First-principles data

Formula  System  Functional  Remark  Thermochemical threshold energy at 0 K [eV]
the gas-phase ion-pair formation e⁻ + Htfac → CH3C(O)CHCCF3⁺ (as loosely held pieces) + OH⁻ + e⁻  parent molecule: trifluoroacetylacetone (enol)  B2GP-PLYP-D3(BJ)//ωB97X-D3(BJ)  not checked against measurements  10.80
S⁻ + Cl channel of DEA to gaseous SCl  -  CCSD(T)//ωB97X-D3(BJ)  not checked against measurements  0.77
gas-phase dissociative ionization e⁻ + SiMe2(iPr) → SiMe2⁺ + iPr + 2 e⁻  -  CCSD(T)//ωB97X-D3(BJ)  not checked against measurements  10.21
gas-phase dissociative ionization e⁻ + SiH3(nBu) → SiH2(nBu)⁺ + H + 2 e⁻  -  r2SCAN-D4//ωB97X-D3(BJ)  not checked against measurements  10.48
dissociative electron capture by gaseous MoOClBr to give MoClBr + O⁻  -  B2GP-PLYP-D3(BJ)//ωB97X-D3(BJ)  not checked against measurements  5.52
gas-phase dissociative ionization e⁻ + InMe(OSiH3) → InMe⁺ + SiH3O + 2 e⁻  -  ωB97M-V//ωB97X-D3(BJ)  not checked against measurements  10.12
gas-phase dissociative ionization e⁻ + (CH2SiH2)3 → C3H11Si3⁺ (SMILES [CH]1[SiH2]C[SiH2]C[SiH2]1) (rearranged) + H + 2 e⁻  parent molecule: 1,3,5-trisilacyclohexane  B2GP-PLYP-D3(BJ)//ωB97X-D3(BJ)  not checked against measurements  9.98
process e⁻ + Ag(OH) → Ag⁻ + OH (DEA, gas phase)  -  r2SCAN-D4//ωB97X-D3(BJ)  not checked against measurements  1.10
gas-phase dissociative electron attachment e⁻ + Mo(dmae)2 → Mo(dmae) + dmae⁻  dmae: 2-dimethylaminoethoxo  ωB97M-V//ωB97X-D3(BJ)  not checked against measurements; a ground state's spin is unsure  3.42
dissociative electron capture by gaseous RuCl3(OH) to give RuCl2(OH) + Cl⁻  -  CCSD(T)//ωB97X-D3(BJ)  not checked against measurements; some of this molecule's thresholds have a large triples correction; a ground state's spin is unsure  -0.99
dissociative electron attachment to gas-phase GeHF2Cl yielding GeHFCl⁻ + F  -  PBE0-D3(BJ)//ωB97X-D3(BJ)  not checked against measurements  2.44
gas-phase dissociative ionization e⁻ + Ta(NtBu)F2 → TaF2 + NtBu⁺ (rearranged) + 2 e⁻  -  B2GP-PLYP-D3(BJ)//ωB97X-D3(BJ)  not checked against measurements; a ground state's spin is unsure  12.26
gas-phase dissociative electron attachment e⁻ + InMe(CF3) → InMe + CF3⁻  -  ωB97M-V//ωB97X-D3(BJ)  not checked against measurements  -0.58
gas-phase ion-pair formation e⁻ + Se(OH)(OiPr) → Se(OH)⁻ + OiPr⁺ (rearranged) + e⁻  -  CCSD(T)//ωB97X-D3(BJ)  not checked against measurements  6.49
the gas-phase dissociative electron attachment e⁻ + GeFI2 → GeI2 + F⁻  -  r2SCAN-D4//ωB97X-D3(BJ)  not checked against measurements  0.31
gas-phase dissociative electron attachment e⁻ + BF3(SMe2) → BF3⁻ + Me2S  -  CCSD(T)//ωB97X-D3(BJ)  not checked against measurements  1.01
the gas-phase dissociative ionization e⁻ + SiCl3(NH2) → SiCl3 + NH2⁺ + 2 e⁻  -  PBE0-D3(BJ)//ωB97X-D3(BJ)  not checked against measurements  15.58
dissociative electron capture by gaseous TeF4 to give TeF3 + F⁻  -  CCSD(T)//ωB97X-D3(BJ)  not checked against measurements  1.18
gas-phase ion-pair formation e⁻ + Sb(vinyl)3 → Sb(vinyl)2⁺ + C2H3⁻ + e⁻  -  CCSD(T)//ωB97X-D3(BJ)  not checked against measurements  9.28
gas-phase dissociative ionization e⁻ + SnHEt2 → SnHEt⁺ + C2H5 + 2 e⁻  -  CCSD(T)//ωB97X-D3(BJ)  not checked against measurements  9.50
gas-phase dissociative ionization e⁻ + GaMe2Et → GaMeEt⁺ + CH3 + 2 e⁻  -  r2SCAN-D4//ωB97X-D3(BJ)  not checked against measurements  8.89
electron-induced heterolytic cleavage SF5Cl → SF5⁺ + Cl⁻ in the gas phase  -  r2SCAN-D4//ωB97X-D3(BJ)  not checked against measurements  8.60
gas-phase dissociative ionization e⁻ + Hf(NMe2)2(OiPr) → Hf(NMe2)2⁺ + OiPr + 2 e⁻  -  r2SCAN-D4//ωB97X-D3(BJ)  not checked against measurements  10.68
gas-phase dissociative electron attachment e⁻ + Se(SiMe3)Cl → SeCl⁻ + SiMe3  -  B2GP-PLYP-D3(BJ)//ωB97X-D3(BJ)  not checked against measurements  1.00